Simulation summary

Compound; Symmetry; System; Method; Remark; Result; experimental value
In₂PtPd; Fm3̄m; compare: mixture; RPBE against the same mixture relaxed again; -; RPBE energy relative to the mixture of competing phases 64 meV per atom; -
SmBr₃(010) surface; Cmcm; -; HSE06, with the vacuum from r²SCAN+rVV10; 4f levels left out; "HSE06 depth of the valence band maximum below the vacuum level 7.47 eV; depth of the HSE06 conduction band minimum below the vacuum level 3.79 eV"; -
Ga₂Os₅Ta₂(191) surface; Cmcm; -; DFT (r2SCAN); -; r²SCAN adsorption energy E_ads of molecularly adsorbed N₂ -0.79 eV; -
Ruddlesden-Popper TiSr₂O₄(001) surface; I4/mmm; -; the study of adsorption in HSE06 (starting from r²SCAN's structures); -; HSE06 adsorption energy of CO -0.36 eV; -
Ru₄Tl₄O₁₃; Pmma; -; DFT (r2SCAN); -; E_f -1.06 eV per atom; -
PdCuIn2; P63/mmc; -; rev-vdW-DF2; -; net spin moment 0.00 μ_B/atom; -
Hf₄Tl₂N₃; R3̄m; -; DFT (r2SCAN); -; E_f -1.24 eV per atom; -
Sc₂FeNi₃Li₂O₈; C2; -; r²SCAN+U; -; K_0 170 GPa; -
InLa₄CsTe₄(102̄) surface; P2/m; -; r²SCAN+rVV10; -; surface energy γ 0.54 J m-2; -
GaCu₅Si₂Se₈(111̄) surface; P1; -; DFT (r2SCAN); may be polar; surface energy γ 0.39 J m-2; -
MgCuCsTe₂; Cmme; -; DFT (r2SCAN); -; E_f -0.89 eV per atom; -
CdSmRaPSe₂; Cmcm; -; DFT (r2SCAN); -; K_0 44 GPa; -
Al₈NiHf₃; C2/m; -; DFT (r2SCAN); -; calculated E_g 0.00 eV; -
Zn₃CuMg₂(112̄3) surface; R3̄m; -; DFT (r2SCAN); -; work function φ 4.11 eV; -
Sn₅Ni₆Zr₅(105) surface; I4̄m2; treated as non-magnetic; DFT (r2SCAN); -; surface energy γ 1.82 J m-2; -
GaCo₃Sc₂; P3̄m1; -; DFT (r2SCAN); -; K_0 111 GPa; -
BiAsO₄; C2/c; -; hybrid DFT (HSE06); -; "calculated smallest direct gap 3.95 eV; calculated fundamental gap including spin–orbit effects 3.62 eV"; -
V₂Se₉; C2/c; -; hybrid DFT (HSE06); -; "calculated smallest direct gap 1.74 eV; calculated fundamental gap including spin–orbit effects 1.63 eV"; -
LiBaGa2AlN4; P42/m; -; r²SCAN+rVV10; -; "ρ 5.42 g/cm³; energy relative to competing phases 25 meV per atom; cohesive energy (E_coh) 4.58 eV per atom"; -
Sc₅Ge₄; P4₁2₁2; He interstitial defect; DFT (r2SCAN); -; "binding energy (BE) of one additional He atom -1.66 eV; relaxation volume of one He interstitial 5.2 Å3; total magnetic moment of the cell with one extra He atom relative to the pristine cell 0.00 Bohr magnetons"; -
RuTaTe₄(100) surface; C2/m; slab: large; RPBE; -; "ΔE_H (RPBE) 0.55 eV; CO adsorption energy using the revised PBE functional of Hammer, Hansen and Nørskov -0.01 eV; ΔE(*H) − ΔE(*CO) (GGA-RPBE) 0.56 eV"; -
Ta₂Zr₂C₃(001) surface; C2/m; -; DFT (r2SCAN); -; surface energy γ 2.46 J m-2; -
SnY₂Sb; Cmcm; -; DFT (r2SCAN); -; K_0 65 GPa; -
ScGaS3; Cmc21; -; hybrid DFT (HSE06); -; calculated E_g 2.65 eV; -
BiAuTe; P3m1; -; r²SCAN+D4; -; cell volume per atom 26.9 Å³ per atom; -
PdSr₂O₃; Immm; -; hybrid DFT (HSE06); -; calculated E_g 2.05 eV; -
Sc₂BiYS₆; R3; -; DFT (r2SCAN); -; net spin moment 0.00 μ_B/atom; -
GaPt₄Mg(001) surface; I4/mmm; slab: large; DFT (r2SCAN); -; CO adsorption energy (r2SCAN) -0.35 eV; -
Nb₃S₄; P6₃/m; -; DFT (r2SCAN); -; calculated E_g 0.00 eV; band gap = 0 eV (a metal, no gap)
PdPt₂Si; Cmcm; -; DFT (r2SCAN); -; E_f -0.61 eV per atom; -
SnB3O6; Pa-3; -; DFT-PBEsol; -; "ρ 2.72 g/cm³; energy relative to competing phases 121 meV per atom"; -
Cu₁₁La₁₂Sb₁₆(101) surface; P4̄; -; DFT (r2SCAN); -; surface energy γ 1.01 J m-2; -